DFT results

Crystal & Space group & System & Functional & Remark & Result \\
\hline
Cd30SnSe16S16 & Cm & (100) surface & r2SCAN+rVV10 & may be polar & surface energy γ 0.6 J m⁻² \\
Ca2Mg3H2Si2O8 & P21/c & ion: Cu, by: interstitial, directions: 1 & a search for hops corrected in HSE06 (with a learned potential, which alone relaxed some or all structures) & - & HSE06-calculated migration energy E$_m$ of Cu_i along the easiest route 1.62 eV \\
K$_3$GePo$_3$ & C2/c, no. 15 & - & r2SCAN+rVV10 & - & volume per atom 39 Å³/atom \\
K2Ca5S2 & P-3m1 & - & r2SCAN+rVV10 & - & formation energy from the elements -1.0 eV atom⁻¹ \\
Bi$_2$Mg$_{16}$Cd$_7$Te$_{23}$ & P1, no. 1 & (1$\bar{1}$1) facet & r2SCAN meta-GGA & - & surface energy γ 0.5 J m⁻² \\
NaLiMg$_4$Ga$_2$Te$_8$ & P$\bar{4}$2m, no. 111 & - & r2SCAN+rVV10 & - & bulk modulus B 34 GPa \\
SrCaY2Co2Ru2Si4 & No. 99 & - & r2SCAN meta-GGA & - & formation energy from the elements -0.7 eV atom⁻¹ \\
rutile-type ZrO$_2$ & - & - & r2SCAN meta-GGA & - & total magnetic moment per atom 0.0 μB/atom \\
CsScTeSe & P-3m1 & - & r2SCANh & - & total magnetic moment per atom 0.0 μB/atom \\
Li$_2$Nd$_2$Si$_3$ & Cmcm, no. 63 & H interstitial defect (H$_\text{i}$) & r2SCAN meta-GGA & 4f moments left out & E$_{bind}$ (single H interstitial) -0.12 eV; volume occupied by a single inserted H atom 3.0 Å³; total magnetic moment of the cell with one extra H atom relative to the pristine cell 0.00 μ_B \\
half-Heusler LiMgSb & F-43m & (110) surface & r2SCAN+rVV10 & - & surface energy γ 0.7 J m⁻² \\
Cu$_{16}$InB$_{15}$S$_{32}$ & P$\bar{4}$, no. 81 & - & B3LYP & - & total magnetic moment per atom 0.0 μB/atom \\
Mg$_2$CdN$_2$ & R$\bar{3}$m, no. 166 & - & r2SCAN+rVV10 & - & formation energy from the elements -0.5 eV atom⁻¹ \\
Ca$_5$Cu$_2$Ga$_2$As$_4$S$_2$ & R$\bar{3}$m, no. 166 & - & r2SCAN+rVV10 & - & D$_{calc}$ 4.26 g cm⁻³; energy above the convex hull of competing phases 12 meV/atom; crystal binding energy relative to isolated atoms 4.21 eV atom⁻¹ \\
RbZr$_4$N$_5$ & R$\bar{3}$m, no. 166 & - & r2SCAN meta-GGA & - & shear modulus 97 GPa; elastic modulus 243 GPa \\
Nb$_4$Fe$_5$Ni$_2$Si & C2/m, no. 12 & (201) facet & r2SCAN meta-GGA & - & work function Φ 4.0 eV \\